Simulation summary

hexagonal yttrium gallium telluride (Y4GaTe3) (P63/mmc), (10-10) surface plane by DFT (r2SCAN) (remark: on (10−10), with the saddle 0.14 eV below the gas) → barrier to splitting gaseous NH3 in r2SCAN 0.00 eV
cubic LaAgAlTaO6 (F-43m) by DFT (r2SCAN) → density 7.90 g/cm³, energy above competing phases 98 meV/atom, cohesive energy 6.43 eV/atom
hexagonal CaBeSi2C3 (P63/mmc) by DFT (r2SCAN) → density 3.15 g/cm³, energy above competing phases 148 meV/atom, cohesive energy 5.61 eV/atom
Ba3SrSi2 (P21/m) by DFT (PBEsol) → formation energy -0.38 eV/atom
orthorhombic Ra2Ba2O(O2)3 (Cmmm) by r2SCAN+rVV10 → shear modulus 37 GPa, Young's modulus 95 GPa
triclinic indium tantalum oxide (In3TaO7) (P-1) by HSEsol → net magnetic moment 0.00 μB/atom
monoclinic AlSi23C23N (Pm) by DFT (r2SCAN) → formation energy -0.32 eV/atom
hexagonal tantalum tungsten sulfide (Ta2WS6) (P63/mcm) by DFT (r2SCAN) → volume 19.8 Å³/atom